Computed values

PbPtTiO6 (P-31c)
functional: r2SCAN
energy above the convex hull: 66 meV/atom
cohesive energy (E_coh): 4.97 eV per atom
theoretical density: 8.54 g/cm³
formation energy E_f calculated with spin–orbit coupling (SOC): -1.594 eV per atom

Ba8Sn2Bi (C2/m)
functional: r2SCAN
E_f: -0.64 eV per atom

Fe2Rh3Pt2 (Cmmm)
functional: r2SCAN
average Bader charge of Fe: 0.72 e
average Bader charge of Rh: -0.20 e
average Bader charge of Pt: -0.42 e

Ca2CeHfAs4 (P2/m)
functional: r2SCAN
electron effective mass: 0.61 m_0

Rh4BiSb12 (Im-3)
functional: r2SCAN
n(Rh 4d) per atom summed over filled states: 8.4
mean energy of the filled rhodium 4d states measured from the Fermi level: -3.00 eV
n(Bi 6s) per atom summed over filled states: 1.9
mean energy of the filled bismuth 6s states measured from the Fermi level: -10.97 eV
n(Bi 6p) per atom summed over filled states: 2.9
mean energy of the filled bismuth 6p states measured from the Fermi level: -2.57 eV

C15H17N3O3 (P-1)
functional: r²SCAN+rVV10
average volume of carbon atoms by Bader partitioning: 9.1 Å3
average volume of hydrogen atoms by Bader partitioning: 6.5 Å3
average volume of oxygen atoms by Bader partitioning: 16.0 Å3
average volume of nitrogen atoms by Bader partitioning: 13.9 Å3

SrNiF6 (R-3)
functional: r²SCAN+U
average volume of strontium atoms by Bader partitioning: 17.7 Å3
average volume of nickel atoms by Bader partitioning: 6.0 Å3
average volume of fluorine atoms by Bader partitioning: 13.9 Å3

NbCo3B2 (P6/mmm)
functional: r2SCAN
shear modulus G: 176 GPa
Young's modulus of elasticity: 441 GPa
Poisson's ratio σ: 0.25
theoretical density: 8.30 g/cm³
B: 292 GPa
elastic anisotropy index Aᵁ: 0.23

BaSrVF6 (P-31c)
functional: r²SCAN+U
E_f: -3.72 eV per atom

GdPtF7 (P21/c)
functional: r2SCAN
stiffness coefficient c44: 52.5 GPa
stiffness coefficient c55: 46.9 GPa
stiffness coefficient c66: 36.4 GPa
stiffness coefficient c15: 23.0 GPa
stiffness coefficient c25: -16.2 GPa
stiffness coefficient c35: 0.0 GPa

LaTaAsO (P4/nmm)
functional: r2SCAN
absorptive part of the interband relative permittivity at 0.5 eV: 5.5
absorptive part of the interband relative permittivity at 0.75 eV: 1.7
absorptive part of the interband relative permittivity at 1 eV: 0.96
absorptive part of the interband relative permittivity at 1.25 eV: 0.79
absorptive part of the interband relative permittivity at 1.5 eV: 1.0
absorptive part of the interband relative permittivity at 2 eV: 5.9

KNaIrCl6 (P-31c)
functional: r²SCAN+rVV10 shifted to the HSE06 gap
calculated E_onset − Eg: 0.06 eV
direct absorption onset at α = 10 μm⁻¹: 1.51 eV
α_dir(589 nm): 0.00 per μm
limiting efficiency of a 0.5-micrometre-thick solar cell based on the direct absorption spectrum: 24.9 %

Ca2Zn2I (P63/mmc)
functional: r²SCAN+rVV10
mean imaginary dielectric constant ε₂ due to interband transitions at wavelengths of 800 to 2500 nm: 13

Ba3In2Sn7 (R-3m)
functional: r2SCAN
DOS at EF: 0.41 per eV per atom

BiGaZrO5 (C2/c)
functional: r2SCAN
average volume per atom: 13.7 Å³ per atom

InZrSe2 (P-3m1)
functional: r²SCAN+rVV10
reflectivity for light of wavelength 450 nm: 33 %
reflectivity for light of wavelength 550 nm: 41 %
reflectivity for light of wavelength 633 nm: 34 %
reflectivity for light of wavelength 650 nm: 32 %

Ba3SrPa2N6 (C2/m)
functional: r²SCAN shifted to the HSE06 gap
calculated E_onset − Eg: 0.59 eV
direct absorption onset at α = 10 μm⁻¹: 2.60 eV
α_dir(589 nm): 5.0 per μm
limiting efficiency of a 0.5-micrometre-thick solar cell based on the direct absorption spectrum: 15.9 %

Fe(SeO4)F (P-1)
functional: HSE06
largest magnitude of the magnetisation integrated over one Fe-centred atomic sphere: 4.08 μB

BaZrNb2O8 (P-3m1)
functional: r2SCAN
average volume of barium atoms by Bader partitioning: 25.5 Å3
average volume of zirconium atoms by Bader partitioning: 10.1 Å3
average volume of niobium atoms by Bader partitioning: 12.0 Å3
average volume of oxygen atoms by Bader partitioning: 18.9 Å3

Tl2PuI4Br2 (P-1)
functional: r²SCAN+U
energy above the convex hull: 50 meV/atom
theoretical density: 5.77 g/cm³

RhIrP (F-43m)
functional: r2SCAN
bare Drude plasma energy: 7.40 eV
lowest bulk plasmon energy: 22.04 eV
absorptance averaged over the solar spectrum in the opaque limit: 38 %
fraction of daylight transmitted by a 10-nm-thick film: 29 %
mean imaginary dielectric constant ε₂ due to interband transitions at wavelengths of 800 to 2500 nm: 12

BaSrSn (F-43m)
functional: r2SCAN
E_f: -0.72 eV per atom

WMnRh6 (P4/mmm)
functional: r2SCAN
n(W 5d) per atom summed over filled states: 4.7
mean energy of the filled tungsten 5d states measured from the Fermi level: -3.45 eV
n(Mn 3d) per atom summed over filled states: 5.5
mean energy of the filled manganese 3d states measured from the Fermi level: -2.83 eV
n(Rh 4d) per atom summed over filled states: 8.2
mean energy of the filled rhodium 4d states measured from the Fermi level: -2.98 eV

La6Ni2Ga (Immm)
functional: r2SCAN
DOS at EF: 0.77 per eV per atom